First-principles data

## sodium aluminum hexahydride (P2_1/c, no. 14)
r2SCAN results
shear modulus G: 22 GPa
elastic modulus: 54 GPa

## Mn5Co3 (Cmmm, no. 65)
r2SCAN results
shear modulus G: 99 GPa
elastic modulus: 241 GPa